When the ligand transfer F* + B(CH3)3 → CH3* + BF(CH3)2, which hands CH3 to a top Al atom (originally bonded to 5 F) on α-AlF₃(11-20) (1.39 nm² surface cell) is calculated with HSE06-D3(BJ)//r2SCAN+rVV10 (remark: not checked against measurements), the energy of the deepest well located, relative to the separated reactants is -0.87 eV and the reaction energy from the deepest bound state found to the separated products is 1.04 eV.

We ran RPBE//r2SCAN+rVV10 on the ligand transfer F* + SiCl4 → Cl* + SiFCl3, which hands Cl to a top Sc atom (originally bonded to 6 F) on ScF₃(100) (6-fold coordinated site) (1.62 nm² surface cell) (remark: not checked against measurements) and found that its energy of the deepest well located, relative to the separated reactants is -0.18 eV and its reaction energy from the deepest bound state found to the separated products is 0.04 eV.

We ran ωB97M-V//r2SCAN+rVV10 on the ligand transfer F* + HCl → Cl* + HF, which hands Cl to a top Ga atom (originally bonded to 5 F) on 5-fold site on the GaF₃(01-12) surface (2.01 nm² surface cell) (remark: not checked against measurements) and found that its energy of the deepest well located, relative to the separated reactants is -1.58 eV.